Formula	Symmetry	System	Functional	Remark	Isotropic hyperfine constant a_iso of ¹³⁹La [MHz]	¹³⁹La dipolar hyperfine term A_dip (A∥ = A_iso + 2A_dip) [MHz]
hexagonal La2O3	P-3m1	zinc-on-lanthanum substitution (Zn_La), charge +2, spin 3/2, about C3v symmetry, nucleus: La with 7 O at 2.32 to 2.78 Å, 5.33 Å from the atom with the most spin, mean of 3 alike	r²SCAN on HSE06 geometries	a lower, rearranged state exists; the ground state is unsure; the isotropic part lacks core polarization	1.65	0.84
hafnium oxide (HfO2)	Pca21	lanthanum–yttrium complex (La_Hf–Y_Hf), charge -1, spin 1/2, about C1 symmetry, nucleus: La with 8 O at 2.29 to 3.08 Å, part of the defect, 2.29 Å from the atom with the most spin	r²SCAN on HSE06 geometries	this charge is never the stable one; the electron may be partly the host's own; the isotropic part lacks core polarization	157	57.7